{"compound": "CaI2", "space_group": "P-62m", "method": "r²SCAN", "cell volume per atom [Å3/atom]": 35.2}
{"compound": "LiNbO3-type ZnSnO3", "space_group": "R3c", "system": "+3% equibiaxial strain in (11-20)", "method": "rigid-ion Morse (force field)", "cell volume per atom [Å3/atom]": 11.5}
{"compound": "CaGe2Ir2", "space_group": "I4/mmm", "method": "r²SCAN-L", "cell volume per atom [Å3/atom]": 18.9}
{"compound": "tetragonal KCdCl2Br", "space_group": "P4/mmm", "method": "PBEsol", "cell volume per atom [Å3/atom]": 28.9}